Computed values

## Mn₂CoO₆, 2D sheet
r2SCAN+rVV10 results
CBM depth below vacuum: 7.64 eV

## RhPd₃Ge₄ (Pm), neutral native Pd interstitial, 32-atom cell, μi = μi(pure element)
rev-vdW-DF2 results
remark: doubtful: it includes the strain energy of another functional's geometry
E_form: 1.64 eV

## Au₃Ge₂(010) (P1̄), slab thickness = 10.5 Å
r2SCAN results
E_vac − EF: 4.66 eV

## GaAl₅ (P6̄m2)
HISS+SOC results
remark: doubtful
DOS near EF (about ±0.2 eV): 0.358 states/eV per atom

## LiH2N, Ni substituting for Li in a sheet, 12.5% Ni
r2SCAN results
total magnetization of the cell: 1 Bohr magnetons
highest spin magnetic moment among all atomic sites: 0.897 Bohr magnetons

## Nb₈In(100) (I4/mmm), slab thickness = 4.9 Å
r2SCAN results
surface energy σ: 2.66 J m-2

## MgRu₂Al₃ (P4/mmm), Cu replacing Mg, 1 out of 9
PBEsol results
remark: doubtful
DOS near EF (about ±0.4 eV): 0.309 states/eV per atom

## Ni2Ga2Al (P-3m1)
r2SCAN results
DOS near EF (about ±0.2 eV): 0.244 states/eV per atom

## Sb2AsS2 (C2/m), Zn substituting for S (3-fold site), 8.33% Zn
HSE06+D3 results
computed width of the largest electronic gap close to EF: 0.507 eV
computed energy of the lowest unoccupied state relative to the highest occupied state: 0.507 eV

## MnFe₉Co₂ (P4/mmm), neutral vacancy on the Fe sublattice (site 4 of 4), calculated in a cell of 24 atoms
PBEsol+DMFT results
largest long-lived d-shell local moment in the paramagnetic state: 2.905 Bohr magnetons
largest instantaneous d-shell magnetic moment: 3.280 Bohr magnetons

## Sc₃Ru₂Ni(110) (P4/mmm), slab thickness = 6.7 Å
vdW-DF3-opt2 results
DOS near EF (about ±0.2 eV): 0.836 states/eV per atom

## Ga₂Al₃AsSb₄ (Cm)
r2SCAN results
formation enthalpy: -0.29 eV atom⁻¹

## Mg₂SnSiN₄ (I4̄), Al replacing Si, -1.5% biaxial strain in the (001) plane, 1/4 doping
r2SCAN+D3(BJ)-ATM results
total magnetization of the cell: 1 Bohr magnetons
highest spin magnetic moment among all atomic sites: 0.118 Bohr magnetons

## KMoPO₅Cl(100) (P4/nmm), slab thickness = 6.4 Å
LDA results
IP: 4.76 eV

## hexagonal close-packed Sn
HSE12 results
DOS near EF (about ±0.2 eV): 0.445 states/eV per atom
mean magnitude of the group velocity on the Fermi surface: 14.28 10⁵ m/s

## Ag₃Hg₂In₃Te₆Se₂ (P1)
r2SCAN results
average distance between Se and its 4 nearest neighbours: 2.675 Å

## MnGe2 (I4/mcm), (100) surface, 11.7 Å film
r2SCAN results
surface energy σ: 1.27 J m-2

## wurtzite InP (P6₃mc), Ir replacing In, 1 out of 18
HSE06 results
remark: doubtful
total magnetization of the cell: 2 Bohr magnetons
highest spin magnetic moment among all atomic sites: 0.697 Bohr magnetons

## tetragonal YOCl (P4/nmm)
r2SCAN results
computed width of the largest electronic gap close to EF: 5.608 eV
computed energy of the lowest unoccupied state relative to the highest occupied state: 5.608 eV

## CaAsN (P2₁/m), neutral vacancy on the As sublattice, calculated in a cell of 48 atoms
LDA results
remark: doubtful
total magnetization of the cell: 0.207 Bohr magnetons
highest spin magnetic moment among all atomic sites: 0.034 Bohr magnetons

## Pd3ZnIn2 (P4/mmm)
HSE06 results
remark: doubtful: it includes the strain energy of another functional's geometry
formation enthalpy: -0.70 eV atom⁻¹

## Pd₈Au₃, thin film exposing the (100) face, thickness ≈ 8 Å, indexed as {510} in the underlying cubic cell, Ag substituted for the outermost Pd
PBEsol results
E_vac − EF: 4.94 eV

## 2H-NbSe₂ (P6₃/mmc)
rMGGAC results
remark: doubtful: the cells may differ in a second way, such as a distortion that only some of them made, so their differences needn't come from the stated change
DOS near EF (about ±0.4 eV): 0.699 states/eV per atom

## La₃RhNi₂Sn₃ (P6̄2m)
r2SCAN results
V/N: 22.5 Å³ per atom